AlRuBi₂O₆ in No. 25, lattice parameters set to Bi₂RuFeO₆ values | r2SCAN | net spin moment 0.0 μB/atom
CuAgNi₂ in No. 225 | PBEsol | net spin moment 0.1 μB/atom
FeMo in No. 67, uniaxial strain ∥ [100]: +2% | PBE | net spin moment 1.0 μB/atom
Mn2AuAl in P4/mmm | LDA | net spin moment 0.0 μB/atom
tetracobalt nitride (Co₄N) in No. 221, in the ferromagnetic phase | LDA | net spin moment 1.2 μB/atom
Cs3MnF7 in P4/mbm | PBE+U | net spin moment 0.3 μB/atom
Sn₂VS₆ in No. 164, uniaxial strain ∥ [112̄0]: -3% | PBE+D3(BJ) | net spin moment 0.1 μB/atom
VTiO₄ in No. 119, applied [110]–[001] shear of +6.75% | LDA | net spin moment 0.2 μB/atom
Cr₂PBr₂I in No. 25, applied [100]–[001] shear of +1.5% | rev-vdW-DF2 | net spin moment 1.0 μB/atom
Co₂Ir in No. 71, (010) plane strained biaxially by +1.5% | PBE | net spin moment 0.0 μB/atom
hexagonal perovskite barium vanadium sulfide | r2SCAN | net spin moment 0.2 μB/atom
Al₂Co₃GeO₈ in No. 44, uniaxial strain ∥ [100]: -1.5% | PBEsol | net spin moment 0.1 μB/atom